DFT results

| Formula | Symmetry | Method | Remark | E_form [eV atom⁻¹] |
|---|---|---|---|---|
| C3N4Si | Pm, #6 | vdW-DF3-opt1 | doubtful: it includes the strain energy of another functional's geometry | 0.12 |